r²SCAN run on BaCaNi3Ge2 (barium calcium nickel germanide) (space group Pmma) finished: net magnetization = 0.00 μB per atom
r²SCAN run on CuPd6PtS8 (space group P-4) finished: net magnetization = 0.00 μB per atom
r²SCAN run on Ca12H4Si3O16 (space group P-4) finished: net magnetization = 0.00 μB per atom
r2SCAN+rVV10 run on Rb-Na-Bi compound Rb2NaBi (space group P63/mmc) finished: net magnetization = 0.00 μB per atom
r2SCAN+rVV10 run on NaBa4C12H8 (space group P3m1) finished: net magnetization = 0.00 μB per atom
r²SCAN run on Na2MgHfTe4 (space group P2/m) finished: net magnetization = 0.00 μB per atom
r2SCAN+rVV10 run on MgAl4As4Te (space group Pmn21) finished: net magnetization = 0.00 μB per atom
r²SCAN run on Zr2AuN (space group Cmcm) finished: net magnetization = 0.00 μB per atom
r2SCAN+U run on Na9Ni5Sn5O19 (sodium nickel tin oxide) (space group P1) finished: net magnetization = 0.00 μB per atom
r²SCAN run on Pd3Ag (space group P63/mmc) (remark: the magnetic order is undecided) finished: net magnetization = 0.16 μB per atom
r²SCAN run on Pd-Hg compound Pd3Hg7 (space group Immm) finished: net magnetization = 0.00 μB per atom
r²SCAN run on Na6O(CO3)2 (space group R-3) finished: net magnetization = 0.00 μB per atom